Within r²SCAN, Ta2AgAl3 (space group P6_3/mmc, #194) is found to have a states at the Fermi level of 0.19 per eV per atom.